r²SCAN+rVV10 run on C4H4Cl6Ga2N2 [P21/c] finished: electron mass (along c) = 13 m_e, electron mass (along b) = 36 m_e